Computed values

K3AgAl4O8 (space group P212121), temperature: 300
functional: r²SCAN+rVV10
4-phonon to total scattering rate ratio for heat-carrying modes (phonon BTE, r2SCAN, 300 K): 17.7 %
κ-weighted median phonon MFP (r2SCAN, BTE, 300 K): 1.3 nm

Zn3InPS3 (space group R3m), temperature: 300
functional: Boltzmann equation in r²SCAN+rVV10
direction-averaged lattice thermal conductivity κ_L at 300 K from dispersion-corrected r2SCAN: 18.1 W/m·K
smallest principal value of the lattice thermal conductivity tensor at 300 K from the Boltzmann transport equation with r²SCAN: 17.74 W/m·K
ratio of maximum to minimum directional lattice thermal conductivity at 300 K from the Boltzmann transport equation with the r2SCAN functional: 1.06
mean relative spectral width of the phonon modes at 300 K from Boltzmann transport theory at the r²SCAN level: 1.60 %
fractional contribution of intermode tunnelling to κ_ph at T = 300 K from the phonon Boltzmann equation in r2SCAN: 1.00 %

Zn₃WN₄ (space group P4̄3m)
functional: HSE
volume: 12 Å³ per atom

Ni2AsSe (space group P-6m2)
functional: r²SCAN+rVV10
volume: 15 Å³ per atom

skutterudite Ge₃Ir₂S₃
functional: r²SCAN+rVV10
theoretical E_g (direct): 1.39 eV

RbAgCuTaTe₄ (space group Ama2)
functional: HSE
theoretical E_g: 1.8 eV

BaSrBiInO6 (space group P21)
functional: HSE
theoretical E_g: 1.8 eV

PtSb₂Te₅ (space group R3̄m)
functional: r²SCAN+rVV10
ρ: 7.41 g/cm³
energy relative to competing phases: 30 meV atom⁻¹
cohesive energy: 3.24 eV/atom
density of states at the Fermi level: 0.09 per eV per atom

Li₆Zn₂In₄Ga₈Se₁₂S₅ (space group P3m1)
functional: r²SCAN+rVV10
net magnetic moment μ: 0.0 Bohr magnetons per atom

(110) AgNiVO₄ surface (space group Pnma)
functional: r²SCAN+U
ionization potential: 6.8 eV

Bi2OF4 (space group P-1)
functional: HSE
theoretical E_g (direct): 5.68 eV

LiCa₄Al₆Ge₆ (space group Im3̄m)
functional: r²SCAN
theoretical E_g: 0.0 eV

TaVO₄ (space group P4₂)
functional: r²SCAN+U
ρ: 7.37 g/cm³
energy relative to competing phases: -42 meV atom⁻¹

ErCoB4 (space group Cmmm)
functional: r²SCAN
K_0: 201 GPa

Au2SbAsTe2 (space group P21/c), temperature: 600, bands: hse06, carriers: electrons, doping: 19
functional: r²SCAN's bands fitted to HSE06's (with spin-orbit coupling)
input bandgap (HSE06+SOC): 0.53 eV

CuBe₂BS₄ (space group I4̄)
functional: HSEsol
volume: 14 Å³ per atom

TiV₄WSi₂ (space group P4̄m2)
functional: r²SCAN
E_form: -0.4 eV/atom

Ti₂PoO₆ (space group P1̄)
functional: r²SCANh
net magnetic moment μ: 0.0 Bohr magnetons per atom

Cs₂RbAg₂GaS₄ (space group P2₁/c)
functional: r²SCAN+rVV10
rigidity modulus: 7 GPa
Young's modulus: 19 GPa

InSbSeS₂ (space group Pnma)
functional: r²SCAN+rVV10
E_form: -0.5 eV/atom

Ba₃CdTe₅ (space group P6₃/m)
functional: r²SCAN+rVV10 with independent particles and HSE06's gap, where absorption reaches 1 per μm
remark: by direct transitions alone, 0.45 eV above the indirect gap
threshold energy hν for an absorption coefficient of 1 per micron: 1.02 eV

CsBaHfNbO₆ (space group F4̄3m)
functional: r²SCAN
electronic dielectric constant: 5.02
lowest zone-centre optical mode frequency: 47 cm^-1
max. Gamma-point phonon frequency (incl. LO/TO splitting): 788 cm^-1
mean infrared-active phonon frequency: 48 cm^-1

CuAl₂O₄ (space group I4₁/amd)
functional: r²SCAN+U
ρ: 4.61 g/cm³
energy relative to competing phases: 42 meV atom⁻¹
experiment: CuAl2O4 (spinel, Fd-3m): density 4.625 g/cm³ (X-ray density)

Ti₂OH (space group R3̄m)
functional: a learned potential, quasi-harmonic to first order, on a structure that the potential relaxed and DFT didn't
α_c (300 K, MLIP): 4.1 ppm/°C